Simulation summary

Q: What does PBE give for GaCu2 (space group I4/mmm)?
A: The DOS near E$_F$ (about ±0.2 eV) is 0.267 states/eV per atom and the average band velocity magnitude at E$_F$ is 10.47 10⁵ m/s.

Q: What does r2SCAN give for AuGaO$_2$ (space group P3m1, #156) (remark: doubtful)?
A: The DOS near E$_F$ (about ±0.2 eV) is 0.253 states/eV per atom.

Task: estimate the r2SCAN result for Sn$_4$C$_3$Ge (space group P3m1, #156) ((11$\bar{2}$0) biaxial strain, ε$_∥$ = +1.5%, ε$_⊥$ = 0).
Answer: DOS near E$_F$ (about ±0.2 eV) 0.258 states/eV per atom

Task: estimate the RPBE result for Ge2Al2Te5 (space group P-3m1) (remark: doubtful).
Answer: DOS near E$_F$ (about ±0.2 eV) 0.129 states/eV per atom

Q: What does r2SCAN give for WFe$_2$Al (space group Fm$\bar{3}$m, #225) (remark: not the ground state)?
A: The DOS near E$_F$ (about ±0.2 eV) is 0.698 states/eV per atom, the average band velocity magnitude at E$_F$ is 1.955 10⁵ m/s, the spin polarisation in the vicinity of the Fermi level is 92.85 %, the elastic stiffness c11 is 250.3 GPa, the elastic stiffness c12 is 257.6 GPa and the elastic stiffness c44 is 144.4 GPa.

Task: estimate the PBE result for CoCu$_3$ (space group Cmmm, #65) (uniaxially strained by +2% along [100]).
Answer: DOS near E$_F$ (about ±0.2 eV) 0.679 states/eV per atom, average band velocity magnitude at E$_F$ 3.420 10⁵ m/s, spin polarisation in the vicinity of the Fermi level -49.90 % and highest spin magnetic moment among all atomic sites 1.343 μB

Q: What does PBEsol give for WMo$_2$Pt$_6$ (space group C2/m, #12) (uniaxially strained by -0.8% along [001])?
A: The DOS near E$_F$ (about ±0.2 eV) is 0.548 states/eV per atom, the E$_{strain}$ is 1.545 meV/atom and the uniaxial stress σ (positive in tension) is -4.027 GPa.

Task: estimate the r2SCAN result for AlW3Mo4 (space group P2) (+2.4% shear strain between [010] and [100]).
Answer: DOS near E$_F$ (about ±0.2 eV) 0.513 states/eV per atom, E$_{strain}$ 3.122 meV/atom and shear stress 2.688 GPa

Q: What does rev-vdW-DF2 give for MnSn (space group P2$_1$3, #198) (at the lattice parameters of MnGe)?
A: The DOS near E$_F$ (about ±0.2 eV) is 0.875 states/eV per atom, the spin polarisation in the vicinity of the Fermi level is 3.24 % and the highest spin magnetic moment among all atomic sites is 1.749 μB.

Q: What does WC give for AlCu (space group Pm$\bar{3}$m, #221) (P4/mmm starting geometry)?
A: The DOS near E$_F$ (about ±0.2 eV) is 0.312 states/eV per atom, the average band velocity magnitude at E$_F$ is 9.105 10⁵ m/s and the E − E(CsCl-type) is 0.00 meV/atom.

Q: What does rSCAN give for Na$_2$PdH$_2$ (space group I4/mmm, #139)?
A: The DOS near E$_F$ (about ±0.2 eV) is 0.065 states/eV per atom.

Task: estimate the r2SCAN result for Sr2ZrRuO6 (space group P4/mmm) (remark: not the ground state).
Answer: DOS near E$_F$ (about ±0.2 eV) 0.202 states/eV per atom, spin polarisation in the vicinity of the Fermi level -87.04 % and highest spin magnetic moment among all atomic sites 1.563 μB